Computed values

crystal  case  method  remark  mid-film ε_⊥ (vs. bulk clamped to the film's in-plane lattice) [%]  mean out-of-plane polar cation–anion off-centring in the bulk material [angstrom]
Ag(001)/BaTiO3(001)/SrRuO3(001) capacitor, listed top to bottom, with SrO-ended SrRuO3 and tetragonal P4mm BaTiO3, in short circuit  17 cation planes with TiO2 terminal layers, cubic perovskite SrRuO3 plus fcc Ag taking the film's in-plane lattice constant, abrupt single-domain, negative polarization bound charge at the top interface  r2SCAN+rVV10  not checked against measurements  0.2  0.14